RPBE run on La2O3 [P-3m1], A-type structure, in tension along [10-10], other stresses relaxed finished: true tensile stress at 1% strain = 0.44 GPa, true tensile stress at 2.5% strain = 1.05 GPa, true tensile stress at 5% strain = 2.04 GPa, true tensile stress at 7.5% strain = 3.05 GPa, true tensile stress at 10% strain = 4.05 GPa, true tensile stress at 12.5% strain = 5.11 GPa
RPBE//rev-vdW-DF2 run on dissociation of adsorbed CH2CHCH into adsorbed CHCHCH and H on the Ni/Si-terminated NiSi(111) surface finished: activation energy from the adsorbed reactant = 0.90 eV
BEEF-vdW on rescaled rev-vdW-DF2 geometries run on one N atom in Rh(110) (substitutional site, top surface layer), relaxed N position: off-site (remark: the same calculation in rev-vdW-DF2 missed its lab check on pure metals; metastable, as the impurity lies lower away from the site) finished: reaction energy of N-for-Rh substitution by NH3 gas, with 3/2 H2(g) and solid Rh as by-products = 1.38 eV, impurity segregation energy, E(this site) − E(same site type 5.2 Å deep) = -2.04 eV
HSE06 + a hydrogenic model with r²SCAN's band mass run on c-BN, S_{N} (remark: the host's gap may be too narrow; this method missed its lab check) finished: ε(1+/0) − E_v = 5.68 eV, donor ionization energy (1+/0) = 0.11 eV [experiment: BN (cubic, F-43m): defect level below the conduction band 0.32 eV (single crystal, for S, donor, activation energy)]
rev-vdW-DF2//r²SCAN+rVV10 run on a-Si3N4 with an areal density of 4.3 per nm² for NH2 and 4.3 per nm² for NH, reaction B2H6 → B2H6* (in which its B-H bond parts), 1.16 nm² supercell (remark: not checked against measurements; its edge-sharing tetrahedra may be unusually reactive; one patch of a glass that a learned potential made; other bonds change too; the slab has a lower form) finished: ΔE, separated reactants → adsorbed products = -0.93 eV
r²SCAN run on InGaZnO4 quenched into the amorphous state at 270 K ps⁻¹, O atom (bonded to 2 In and 1 Ga at 1.92 to 2.12 Å), quenched, defect-free, sample ID 8 (remark: such values missed their lab check; a learned potential made the glass) finished: nuclear quadrupole coupling constant C_Q of ¹⁷O = 5.46 MHz, asymmetry parameter η of the electric field gradient tensor = 0.33
GGA-PBEsol run on α-cristobalite SiO2(101) with 4.9 single silanols per nm², band of the antisymmetric deformation of CH3 bonded to N (mixed with the antisymmetric deformation of CH3 bonded to C; 4 modes per cell) at the reacting site after the step O-H* + Mo(NtBu)2(NMe2)2 → O-Mo(NtBu)2(NMe2)* + HNMe2, 1.6 nm² cell (remark: not checked against measurements; the product may have lower forms; rough, from few k-points) finished: in-plane infrared intensity I_x + I_y per cell = 36 km/mol
ωB97X-D3(BJ) run on gaseous Mg(OH)(OMe)⁻, doublet, anion of: hydroxo(methoxo)magnesium finished: shortest center-to-ligand Mg-O distance = 1.857 angstrom, longest Mg–O distance from the central atom to a ligand = 1.876 angstrom, bond angle ∠(O–Mg–O) = 126 degrees
scalar-relativistic LDA run on free pair of neutral tin and iridium atoms, lowest electronic state found, relative to the separated-atom limit (remark: not checked against measurements; lacks spin-orbit coupling, which matters here) finished: interaction energy at a separation of 1.1 Å = 189.3 eV, interaction energy at a separation of 1.2 Å = 120.9 eV, interaction energy at a separation of 1.3 Å = 76.98 eV, interaction energy at a separation of 1.4 Å = 47.68 eV, interaction energy at a separation of 1.5 Å = 28.62 eV, interaction energy at a separation of 1.6 Å = 16.21 eV
r²SCAN+rVV10 on r²SCAN geometries run on single In atom inserted into an amorphous SiCN:H network with 39 at.% H, charge state +1, E_F at midgap, averaged over the lowest-energy site of each cell (remark: not checked against measurements; the glass is a bond-switching model; the glass settled further in some cells) finished: insertion energy relative to bulk In = 1.30 eV, solution energy with a gas-phase In atom as reference = -1.34 eV
HSE06 run on Cs [Fm-3m], geometry optimized at the r²SCAN level finished: resistivity–mean free path product, constant-λ approximation = 31.6 ×10⁻¹⁶ Ω m²
LDA run on TiO2 (anatase, 8 f.u. cell, 1 Hf in place of Ti), P-42m phase under 0% (001) epitaxial strain, crystallographic axes of ideal anatase chosen so that a ≤ b (remark: the same calculation in r2SCAN+rVV10 missed its lab check; r2SCAN+rVV10 missed a lab check of how strain shifts anatase's soft mode) finished: ω_soft (E ∥ a) = 109 cm-1, b-axis soft-mode frequency = 109 cm-1, polar soft-mode frequency ω_SM along c = 308 cm-1, relative contribution of the soft mode to the lattice dielectric constant along a = 0.18, relative weight of the soft mode in the phonon part of the permittivity (E ∥ b) = 0.18, relative weight of the soft mode in the phonon part of the permittivity (E ∥ c) = 0.39
ωB97M-V//r²SCAN+rVV10 run on fluorinated (0001)-oriented alpha-phase Al2O3, fluorine areal density 10.2×10¹⁴ cm⁻², ligand transfer F* + AlCl(CH3)2 → CH3* + AlFCl(CH3), which hands CH3 to a top Al atom (originally bonded to 2 O and 2 F), 1.37 nm² surface cell (remark: not checked against measurements; the starting site has a lower form) finished: binding energy of the reactant on the surface before reaction (negative if bound) = -1.64 eV, energy of reaction between the separated reactants and the separated products = -0.31 eV, energy of the adsorbed products relative to the separated reactants, before desorption = -1.44 eV, E_des(product) = 1.13 eV
LAK + Boltzmann transport with a constant mean free path run on rhombohedral Ni3Se2 [R32], r2SCAN structure (remark: not checked against measurements) finished: transverse orbital magnetoresistance ratio averaged over three axes for field times mean free path of 100 T nm = 0.40 %, transverse orbital magnetoresistance ratio averaged over three axes for field times mean free path of 1000 T nm = 18 %, ordinary (orbital) longitudinal magnetoresistance averaged over three axes at a field–mean-free-path product of 100 T nm = 0.12 %, ordinary (orbital) longitudinal magnetoresistance averaged over three axes at a field–mean-free-path product of 1000 T nm = 5.5 %
GGA-PBEsol run on wurtzite Al0.67Sc0.33N with B on 8.33% of the cation sites, (0001) film at +3% biaxial strain, one quasi-random Al28Sc16B4N48 cell (remark: the same calculation in r2SCAN+rVV10 missed its lab check; functionals disagree widely) finished: electromechanical coupling factor kt² = 41.5 %
HSE06 on r²SCAN geometries run on additional In atom in F-doped silica glass (SiOF) with 7% F, Fermi energy at midgap (remark: not checked against measurements; the glass is a bond-switching model) finished: energetically favoured charge state = 1 e
r²SCAN run on Ta2N (tantalum nitride) [P-31m], Mo_{i} (remark: not checked against measurements; a lower, disordered structure isn't counted; it pushes an atom of N off its site) finished: E_sol(Mo) vs. bulk Mo = 8.37 eV
HSE06 on r²SCAN+rVV10 geometries run on a free-standing (011) film of 3 cation layers cut from antipolar orthorhombic (Pbca) Hf0.5Zr0.5O2, indexed on a 10.0 × 5.2 × 5.1 Å cell, Hf and Zr in alternate planes, bare (remark: not checked against measurements; the film left that phase as it relaxed, and what it became depends on the search; the k-mesh can miss a band edge) finished: depth of the valence band maximum below the higher of the two surface vacuum levels = 7.78 eV, depth of the valence band maximum below the lower of the two surface vacuum levels = 7.10 eV, electron affinity of the surface with the higher vacuum level = 2.84 eV, lower-vacuum-level-side electron affinity = 2.17 eV, calculated band gap (counting any surface states) = 4.93 eV
HSE06 run on interstitial H near the interface of amorphous HfO2 on amorphous InGaZn4O7, 6.4 Å into the amorphous InGaZn4O7 from interface 2, bonded to 1 O at charge +1, bonded to 1 Ga at charge -1 (remark: one site in one model; this method missed its lab check) finished: effective electron correlation energy, U_eff, of the defect in charge state 0 = -3.89 eV
r²SCAN + transition-state theory with r²SCAN vibrations run on the Si adatom on Si-terminated CsCl-type RuSi(210), ideal cut, lowest-energy termination (remark: this method missed its lab check on pure metals' adatoms; this ideal face wouldn't be stable in equilibrium) finished: log10 of the defect diffusivity along [001] in cm²/s at 300 °C = -8.5
GGA-PBEsol run on Si(100)-(2×1) surface made up of H–Si–Si–OH dimers with all OH groups on one side of the row, band of the antisymmetric deformation of CH3 bonded to Si (6 modes per cell) at the reacting site after the step O-H* + SiMe3(NMe2) → O-SiMe3* + HNMe2, cell area 1.2 nm² (remark: not checked against measurements; the product may have lower forms; rough, from few k-points) finished: in-plane infrared intensity I_x + I_y per cell = 21 km/mol
ωB97M-V//ωB97X-D3(BJ) run on the gas-phase dissociative electron attachment e⁻ + CHFCl2 → CHFCl + Cl⁻ (remark: not checked against measurements) finished: 0 K thermochemical limit for the reaction = -0.13 eV
PBEsol on rescaled r²SCAN geometries run on an extra F atom in amorphous Ti35Al15N50, in one cell, at the most stable site, with nearby atoms Al 1.82, Al 1.97, Ti 2.27 Å away, without zero-point energy (remark: not checked against measurements; a learned potential made the glass) finished: ΔE_sol per atom from F2(g) at the lowest-energy site = -4.84 eV
transition-state theory on r²SCAN+rVV10 run on pristine Mo(110), reaction MoCl5 → MoCl4* + Cl* at a full inhibitor layer of butyl(dimethylamino)dimethylsilane (bound by SiMe2(nBu)(NMe2) → SiC8H20N* + ½ H2; 2.0 per nm²), less one molecule per cell,, lateral cell area 1.54 nm², under 10 Pa of gas (remark: not checked against measurements; from a constrained structure, not a true saddle; other bonds change too; with estimated vibrations) finished: base-10 logarithm of the per-site net rate in s⁻¹ at 250 °C, assuming no competing reactions = 4.1, base-10 logarithm of the per-site net rate in s⁻¹ at 400 °C, assuming no competing reactions = 4.1, base-10 logarithm of the per-site net rate in s⁻¹ at 550 °C, assuming no competing reactions = 4.0